ScF3(100) at its fivefold site, ligand transfer F* + Si(CH3)4 → CH3* + SiF(CH3)3, which hands CH3 to a top Sc atom (originally bonded to 5 F), 1.62 nm² cell by r²SCAN+rVV10 -> Bader charge of the reacting Sc atom at the transition state 2.21 e, Bader charge of the reacting F atom at the transition state -0.85 e, Bader charge of the reacting Si atom at the transition state 2.88 e, Bader charge of the reacting C atom at the transition state -0.49 e